First-principles data

nonpolar o-phase (Pbcn) ZrO2 (100) film with 6 layers of metal ions and vacuum on both sides, hkl for a 5.0 × 5.6 × 5.2 Å cell, ε_biax = -1.5%, bare by r²SCAN on r²SCAN+rVV10 geometries (remark: not checked against measurements; the Pbcn crystal isn't quite a minimum; the film left that phase as it relaxed, and what it became depends on the search) => excess energy per surface area (mean of both faces, relative to the equally strained crystal) 1.354 J/m², energy relative to the bulk monoclinic (P21/c) phase without strain 532.5 meV per cation, magnitude of the difference between its faces' vacuum levels 0.01 eV
CoAl [Pm-3m], free-standing 0.73 nm thick (111) film, 9 atomic layers, both faces Al-terminated by RPBE on rescaled PBEsol geometries (remark: this method missed its lab check on elements' work functions) => work function 4.46 eV
GeSi3 [#115], Au atom occupying a Si lattice site, at the 2g position of the ordered alloy, a site surrounded by 2 Si and 2 Ge atoms at 2.38 Å on average by r²SCAN (remark: may be far off, from a poor partition) => Bader charge of the Au atom (defect charge +1) -0.89 e, Bader charge of the Au atom (defect charge 0) -0.99 e, Bader charge of the Au atom (defect charge -1) -1.03 e
gas-phase abstraction Rh(acac)(cod) + OH → Rh(cyclo[CH2CH2CHCHCH2CHCHCH])(acac) + H2O, acac: acetylacetonate, cod: 1,5-cyclooctadiene by r²SCAN-D4//ωB97X-D3(BJ) (remark: the same calculation in ωB97M-V missed its lab check on transition metals' reaction enthalpies) => reaction enthalpy at 298 K -125.5 kJ/mol
amorphous InGaZnO4, In atom (with a share of the trapped electrons; neighbours O at 2.10, 2.10, 2.20, 2.29 and 2.42 Å; nearest metal Ga at 3.16 Å; 2.12 Å from the defect) at an O vacancy (charge 0; the missing O was bonded to 1 In, 1 Ga and 1 Zn; nearest metals Ga at 1.8 Å, In at 2.1 Å, Zn at 2.4 Å, Ga at 2.8 Å and Ga at 3.2 Å) by r²SCAN (remark: a learned potential made the glass; it may ionize in a larger cell) => gain of s electrons in the atom's sphere (relative to the same atom without the defect) 0.06
clean Si(111)-2×2 with adatoms, reaction SiH3Cl(g) → SiH2Cl* + H* (dissociative adsorption; SiH2Cl goes to the Si rest atom and H to the Si adatom) at an adatom and the nearest rest atom (bare Si and bare Si), 1.54 nm² cell by r²SCAN+rVV10 => length of the new Si-Si bond in the product 2.34 Å, length of the new H-Si bond in the product 1.50 Å
bixbyite In2O3 [Ia-3], Ni on In's site, on the In site with 6 O neighbours at a mean 2.18 Å, net spin 1 μB at charge 0 and 2 μB at charge -1 by r²SCAN (remark: the host also self-traps holes; from an extrapolated curve; such barriers missed their lab check, and real ones can be far lower) => classical capture barrier from the configuration-coordinate curves (hole capture at charge -1) 0.10 eV
rhombohedral Sb2Te3 [R-3m], Zr on Sb's site by HSE (remark: a further charge may be stable; this method missed its lab check) => highest stable charge 1 e, lowest stable charge 0.00 e
gaseous InH(NEt2), name: (diethylamido)hydridoindium by ωB97M-V//ωB97X-D3(BJ) => In 5p share of the orbital emptied by vertical ionization 40 %, In 5s share of the orbital emptied by vertical ionization 28 %, H 1s share of the orbital emptied by vertical ionization 15 %, N 2p share of the orbital emptied by vertical ionization 6 %, share of the orbital emptied by vertical ionization that lies outside the free atoms' occupied shells 7 %, root-mean-square radius of the orbital emptied by vertical ionization 1.9 Å
Mo(110) (clean surface), inhibitor layer of 1-hexyne (bound by BuCCH → C6H9* + ½ H2), surface cell area 1.54 nm² by rev-vdW-DF2//r²SCAN+rVV10 (remark: r2SCAN+rVV10 missed its lab check on layers' densities and losses) => reaction energy per added molecule (from 0 to 0.7 per nm²) -3.68 eV, reaction energy per added molecule (from 0.7 to 1.3 per nm²) -3.71 eV, reaction energy per added molecule (from 1.3 to 2 per nm²) -3.62 eV, reaction energy per added molecule (from 2 to 2.6 per nm²) -3.50 eV, reaction energy per added molecule (from 2.6 to 3.3 per nm²) -3.31 eV, reaction energy per added molecule (from 3.3 to 3.9 per nm²) -3.20 eV
amorphous Si3N4 with 4.3 NH2 and 4.3 NH per nm², reaction [C11H19O2]* + HfCl4 → Cl* + [C11H19O2]HfCl3 at a full inhibitor layer of 2,2,6,6-tetramethyl-3,5-heptanedione (enol) (bound by Hthd + NH2* → C11H19O2* + NH3; 1.7 per nm²), 1.16 nm² cell by HSE06-D3(BJ)//r²SCAN+rVV10 (remark: not checked against measurements; from a constrained structure, not a true saddle; its edge-sharing tetrahedra may be unusually reactive; one patch of a glass that a learned potential made; the slab has a lower form) => transition-state energy (relative to the separated reactants) 2.75 eV, activation barrier (from the adsorbed state) 3.24 eV
In in place of one W atom 3.1 Å below the W(100) surface by RPBE on rescaled rev-vdW-DF2 geometries (remark: the same calculation in rev-vdW-DF2 missed its lab check on pure metals) => substitution energy (In taken from gaseous InH3 minus 3/2 H2, W returned to solid W) 0.30 eV, segregation energy (from the like site 4.6 Å deep, negative if this site is favored) -0.36 eV
second transition state in the aqueous cleavage of the Si-N bond of Si(NH2)3-NHSiH3 (a cluster model of silicon nitride) by water (helped by NH4⁺), 3 further explicit waters, etchant at 1 mol/L, associative path; at this point: H transfer by B3LYP-D4/C-PCM => Si-N distance (bond to the leaving group) 1.761 Å, magnitude of the imaginary frequency 955 cm-1
amorphous SiO2 with 4.1 OH per 100 Å² of surface, reaction O-H* + Ru(EtCp)(dmpd) → O-Ru(EtCp)* + Hdmpd (Ru(EtCp)(dmpd) = (2,4-dimethylpentadienyl)(ethylcyclopentadienyl)ruthenium), lateral cell area 1.45 nm², under 10 Pa of gas by transition-state theory on ωB97M-V//r²SCAN+rVV10 (remark: r2SCAN+rVV10 missed its lab check on sticking probabilities; an approximate top, which may be no true saddle; one patch of a glass that a learned potential made; the slab has a lower form) => Arrhenius activation energy of the reaction from the adsorbed state (250 °C) 0.74 eV, log10 of the rate constant of the reaction from the adsorbed state in s⁻¹ (250 °C) 5.5, log10 of the reverse rate constant in s⁻¹ (250 °C) 8.7, log10 of the forward rate per site in s⁻¹, ignoring the reverse reaction (250 °C) 2.9
Al2O3 (amorphous, 7.2 surface F per nm²), surface Al atom (bonded to F and 3 O; 1.6 Å below the adsorbate-free surface's top heavy atom) beside intact adsorbed HBr, at a coverage of 0.90/nm² by HSE06 ΔSCF on r²SCAN+rVV10 geometries (remark: its lab check passed, but had no case like this; one small patch, and a learned potential made the glass; the surface is metastable, as it has a lower form; its calibration, in a metal, may not carry over; a bond of the surface opens) => core-level Al 2p3/2 binding energy (from the vacuum level of the adsorbate-free surface, calibrated to one measured line) 81.04 eV
the reaction NO* → N* + O* on Co/Si-terminated CoSi2(110) by harmonic transition-state theory on rev-vdW-DF2 (remark: this method missed its lab check on barriers) => log10 of the forward rate constant in s⁻¹ (200 °C) 9.7, log10 of the forward rate constant in s⁻¹ (300 °C) 10.0, log10 of the forward rate constant in s⁻¹ (400 °C) 10.3, log10 of the backward rate constant in s⁻¹ (300 °C, per site at unit coverages) -14.3
Al(C2H5)3I(ads) → Al(C2H5)2I(ads) + C2H5(ads) on γ-TiAl(110) with Al termination by harmonic transition-state theory on r²SCAN+rVV10//rev-vdW-DF2 (remark: the same calculation in rev-vdW-DF2 missed its lab check on barriers; the slab's lower magnetic state isn't used) => log10 of the forward rate constant in s⁻¹ (200 °C) 6.2, log10 of the forward rate constant in s⁻¹ (300 °C) 7.3, log10 of the forward rate constant in s⁻¹ (400 °C) 8.1, log10 of the backward rate constant in s⁻¹ (300 °C, per site at unit coverages) 3.6
*Mo(NH2)F6 → *Mo(HF)(NH)F5 on β-Mo2N(001) (Mo/N termination) by optB88-vdW//rev-vdW-DF2 (remark: the same calculation in rev-vdW-DF2 missed its lab check; only an estimate, as no saddle converged) => activation barrier from the adsorbed reactant 1.21 eV
In2RhLi [#225] by r²SCAN+SOC + Boltzmann transport (remark: the same calculation in r2SCAN missed its lab check) => electron mean free path at 295 K, as ρλ over the phonon-limited resistivity 10.7 nm, current-weighted electron mean free path at 295 K 11.2 nm
gas-phase ligand exchange Pt(CH3)3Cp + AlH3 → PtH(CH3)2Cp + AlH2(CH3) by PW6B95-D3(BJ)//ωB97X-D3(BJ) (remark: not checked against measurements) => reaction enthalpy at 298 K -57.6 kJ/mol
gas-phase reaction [LiMe]2 → 2 LiMe by a collision-limit estimate on r²SCAN-D4//PBE0-D3(BJ) (remark: not checked against measurements) => log10 of an upper bound on the high-pressure rate constant in s⁻¹ (200 °C) -3.8, log10 of an upper bound on the high-pressure rate constant in s⁻¹ (300 °C) -0.3, log10 of an upper bound on the high-pressure rate constant in s⁻¹ (400 °C) 2.2
(2×1)-reconstructed Si0.5Ge0.5(100) with each dimer atom capped by a single H, Al atom (in C5H13AlO; bonded to O and 2 C, and to Ge of the surface) of reacted AlMe2(OiPr) (inserted into a surface Ge-Si bond), at a coverage of 0.82/nm² by r²SCAN ΔSCF on r²SCAN+rVV10 geometries (remark: not checked against measurements; one random arrangement of the alloy; other products may be lower) => core-level Al 2p3/2 binding-energy shift (relative to Al bonded to O and 2 C in gaseous AlMe2(OiPr)) -1.91 eV, initial-state part of the Al 2p3/2 shift (relative to Al bonded to O and 2 C in gaseous AlMe2(OiPr)) 0.26 eV, final-state (screening) part of the Al 2p3/2 shift (relative to Al bonded to O and 2 C in gaseous AlMe2(OiPr)) -2.17 eV
the reaction CHCHCHCH* + O* → CHCHCHC* + OH* on Ru(0001) by r²SCAN+rVV10//rev-vdW-DF2 (remark: the same calculation in rev-vdW-DF2 missed its lab check) => activation barrier from the separately adsorbed reactants 1.60 eV
H3O⁺-assisted cleavage of the Si–O bond by HF in water for the SiF3-OSi(OH)2F cluster model of SiO2, 3 extra explicit H2O, [preassociated etchant] = 1 M, associative alternative to the lowest-energy path found by r²SCAN-D4/SMD//B3LYP-D4 (remark: this method missed its lab check) => Gibbs energy barrier at 25 °C (largest rise from the reactants or any minimum reached first) 40.9 kJ/mol
gas-phase dissociation Hacnac → CH3NHC(CH3)CHCO + CH3, parent molecule: 4-methylamino-3-penten-2-one by PBE0-D3(BJ)//ωB97X-D3(BJ) (remark: not checked against measurements) => bond dissociation energy at 0 K 3.61 eV
the gas-phase dissociation SiH(SiH3)2 → Si(SiH3)2 + H by PBE0-D3(BJ)//ωB97X-D3(BJ) (remark: not checked against measurements) => bond dissociation energy at 0 K 3.13 eV
gas-phase dissociative ionization e⁻ + GaH3(PMe3) → GaH3 + PMe3⁺ + 2 e⁻ by ωB97M-V//ωB97X-D3(BJ) (remark: not checked against measurements) => thermochemical threshold energy at 0 K 8.75 eV
SiH2OCH(CH2N(CH3)2)(CH3) adsorbed on Ni/Si-terminated NiSi(010) (axes b < a < c) by RPBE//rev-vdW-DF2 (remark: the same calculation in rev-vdW-DF2 missed its lab check) => formation energy (against CH4(g), NH3(g), H2O(g), SiH4(g) and H2(g)) 5.13 eV
Ta(OEt)5 adsorbed on bare Cu(111), coverage 0.67 per nm², intact by r²SCAN+rVV10 (remark: this method missed its lab check; counts from the monomer, though the vapour can be largely dimers) => adsorption energy (negative if bound) -1.83 eV
bare TiN(100), tris(dimethylamino)(methyl)silane adsorbed, 1.16 nm² cell, gas at 10 Pa by transition-state theory on r²SCAN+rVV10 (remark: not checked against measurements) => log10 of the equilibrium fractional coverage by the intact molecule, ignoring reactions (250 °C) -5.5
Ti(OiPr)4 adsorbed on hydroxylated monoclinic HfO2(-111), with 2.3 terminal OH, 2.3 bridging OH and 2.3 H2O per nm², molecular adsorbate, areal density 0.57 nm⁻² by HSE06-D3//r²SCAN+rVV10 (remark: not checked against measurements; a bond of the surface opens) => adsorption energy (negative if bound) -2.58 eV
reaction RhCp(CO)2* → Rh(CO)2* + (Cp)* on Rh(111) by harmonic transition-state theory on rev-vdW-DF2 (remark: this method missed its lab check on barriers; it probably has a faster way to split; DFT didn't follow the whole path) => log10 of the forward rate constant in s⁻¹ (200 °C) 8.4, log10 of the forward rate constant in s⁻¹ (300 °C) 9.1, log10 of the forward rate constant in s⁻¹ (400 °C) 9.6, log10 of the backward rate constant in s⁻¹ (300 °C, per site at unit coverages) 2.5, log10 of the reaction probability per collision from the gas (300 °C) 0.0